First-principles data

Task: estimate the r²SCAN+rVV10 with HSE06 band edges result for Im-3m Ta(100) on Pm-3m BaZrO3(100) (remark: this method failed a lab check: a barrier's change between two metals on one substrate).
Answer: n-SBH 0.820 eV and p-SBH 3.86 eV

Task: estimate the HSE06+SOC result for an In₀.₇₅Al₀.₂₅As₀.₇₅P₀.₂₅/In₀.₃₇₅Al₀.₆₂₅As heterostructure, coherently strained to (110)-oriented InP.
Answer: conduction band offset ΔEc (positive if lower in In₀.₇₅Al₀.₂₅As₀.₇₅P₀.₂₅) 0.328 eV, valence band offset ΔEv (positive if lower in In₀.₃₇₅Al₀.₆₂₅As) 0.105 eV, calculated band gap Eg of In₀.₇₅Al₀.₂₅As₀.₇₅P₀.₂₅ 1.13 eV and calculated band gap Eg of In₀.₃₇₅Al₀.₆₂₅As 1.56 eV